{"compound": "aqueous-phase oxidation of Ge(SiH₃)(OH)₂-SiH₃ (a model cluster for SiGe) with H₂SO₅ at the Ge-Si bond", "system": "3 extra explicit H2O, preassociated etchant at 1 mol/L, multistep oxidation", "method": "r²SCAN-D4/SMD//B3LYP-D4", "remark": "this method missed its lab check", "relative Gibbs energy of the pre-reactive complex (25 °C, separated reactants as zero) [kJ/mol]": 0.2, "free energy of TS1 (Ge–O formation with H transfer) relative to the isolated reactants at 25 °C [kJ/mol]": 33.2, "G_rel of the intermediate (adduct, 25 °C, separated reactants as reference) [kJ/mol]": 6.5, "free energy of the second transition state (formation of the Si-O bond, cleavage of the Ge-Si and O-O bonds and hydrogen transfer) with respect to the isolated reactants at 25 °C [kJ/mol]": 51.3, "Gibbs free energy of the product complex relative to the separated reactants at 25 °C [kJ/mol]": -447.6}
{"compound": "single N atom on freestanding 1L h-BN with one V_B defect", "system": "at the transition state for permeation", "method": "HSE06-D3(BJ) on r²SCAN+rVV10 geometries", "remark": "changing places with one of the sheet's atoms may be far easier", "calculated electronic bandgap at the Gamma point (periodic sheet, 71 atoms) [eV]": 3.10}
{"compound": "fcc Cu(111) / Rh2Si-terminated MnP-type RhSi(101) junction", "system": "written bottom/top, 20:4 surface unit cells matched, mismatch strain up to 1.8%, each crystal twisted by 10° from the previous one (close-packed rows)", "method": "DFT-PBEsol", "remark": "the same calculation in r2SCAN missed its lab check; an idealized interface", "work of adhesion between lower copper and upper RhSi [J/m2]": 2.89}
{"compound": "gas-phase dissociation GaMe2(OH)⁻ → GaMe(OH) + CH3⁻", "method": "ωB97M-V//ωB97X-D3(BJ)", "remark": "not checked against measurements; the ion is at best metastable", "D(0 K) [eV]": 3.02}
{"compound": "amorphous SiO₂ with a surface OH density of 4.1 nm⁻²", "system": "Cl atom (bonded to Al; accepting an H bond from O; one of 3 alike) of intact adsorbed AlCl3, θ = 0.69 nm⁻²", "method": "r²SCAN ΔSCF on r²SCAN+rVV10 geometries", "remark": "its lab check passed, but had no case like this; one small patch, and a learned potential made the glass; the surface is metastable, as it has a lower form", "binding energy Eb of the chlorine 2p3/2 level with respect to the vacuum level of the surface without adsorbates (calibrated to one measured line) [eV]": 205.11}
{"compound": "thermal ALD of Mo on Mo(110) from Mo(CH2CHCHCH2)3, then (CH3)3CNH2", "system": "doses: 10 Pa for 2 s then 100 Pa for 10 s, with 5 s purges", "method": "a mean-field microkinetic model on r²SCAN+rVV10//rev-vdW-DF2 (worse than guessing on published processes)", "remark": "this model missed its lab check; the precursor already loosens a ligand as it lands; the model has no sink for the precursor's carbon, so any that stays limits growth; no growth of Mo, with solid C favoured; that may be false, as this functional puts deposition too far uphill", "net areal density of Mo atoms added per cycle at 300 °C [atoms/nm²]": 0.00, "net areal density of Mo atoms added per cycle at 400 °C [atoms/nm²]": 0.00}
{"compound": "3R-MoS₂", "system": "interstitial Mg atom, at the chemical-potential limit giving the lowest formation energy, Δμ(Mg) = -1.94 eV (elemental reference)", "method": "r²SCAN+rVV10 with HSE06 band edges", "remark": "a lower state may be missing; not checked against measurements", "defect formation energy of the +2 charge state for EF at the valence band edge [eV]": 0.16, "defect formation energy of the +1 charge state for EF at the valence band edge [eV]": 1.29, "formation energy with the Fermi level at midgap [eV]": 1.58}
{"compound": "7-ML WS₂ with AbA/BcB/CaC/AbA/BcB/CaC/AbA interlayer registry", "system": "stacking notation starts at the bottom, capitals mark anions", "method": "HSE06-D3(BJ) on r²SCAN+rVV10 geometries", "remark": "not checked against measurements", "electrostatic potential jump from the vacuum below to the vacuum above [mV]": -294.8, "out-of-plane 2D polarization (positive upward) [pC/m]": -2.610}